[PBEsol] Au2PdCuIn2 in C2, monoclinic: bulk modulus = 119 GPa
[r2SCAN] BaAuO2 in C2/m: Debye temperature from elastic constants = 225.9 K
[r2SCAN] SrMgAgBi in F-43m: calculated Eg = 0.00 eV
[PBEsol] In2TeMoO8 in Cmmm (remark: without LO-TO splitting): highest optical phonon frequency at Γ = 758 cm^-1
[PET-OMAD-S (machine-learned potential)] Sr2PtAgN in P4/mmm, tetragonal: C44 = 20.11 GPa, Poisson's ratio (Voigt–Reuss–Hill average) = 0.290, isotropic aggregate VP = 3.748 km/s, shear sound speed (polycrystalline) = 2.040 km/s, Debye temperature from elastic constants = 242.0 K
[PBEsol] Co2Al2SnSi in Imma: enthalpy of formation = -0.33 eV per atom
[mBEEF] CuAu-ordered CuGaS2 in P-4m2: directionally averaged hole effective mass (harmonic mean) = 0.490 mₑ [experiment: CuGaS2 (phase not stated): hole mass 0.69 m_e (average)]
[HSE06] CsNaCaH4 in I4mm: calculated Eg = 3.87 eV